DFT results

| compound | case | functional | remark | energy of the activated complex relative to the reactant in the gas phase [eV] |
|---|---|---|---|---|
| decomposition of surface-bound SiH(CH3)3 to surface-bound Si(CH3)3 and H on Mo(110) with 2.9 coadsorbed (CH3)3CN per nm² | supercell area of 1.75 nm² | rev-vdW-DF2 | this method missed its lab check on clean surfaces' barriers; any barrier to entering the layer is left out; the saddle is mainly another motion than the bond's breaking | 0.17 |
| the reaction N2H4* → NH2NH* + H* on Ru(10-15) precovered with 8.9 O per nm² | 1.35 nm² cell | optB88-vdW//rev-vdW-DF2 | the same calculation in rev-vdW-DF2 missed its lab check on clean surfaces' barriers; the layer rearranges into a higher form than its reference, and a lower one may exist; the search may have missed a lower arrangement of the layer; any barrier to entering the layer is left out | -0.80 |